* bilayer of GaSe-type In2SeTe (Se-In-In-Te from the bottom) sliding from AbbA BccB to AbbA CaaC stacking, stacking sequence read from the bottom up, capital letters denote anions: r²SCAN+rVV10 (remark: not checked against measurements) magnitude of the electrostatic potential step across a lone GaSe-type In2SeTe layer on this lattice 0.290 V, change in the electrostatic potential step (vacuum above minus below) 16.9 mV, switchable 2D polarization (half the magnitude of the change in the vertical dipole per area) 0.075 pC/m, interlayer binding energy (in AbbA BccB stacking) 14.74 meV/Å², sliding barrier (out of AbbA BccB stacking) 21.96 meV per unit cell, sliding barrier per area (out of AbbA BccB stacking) 1.470 meV/Å²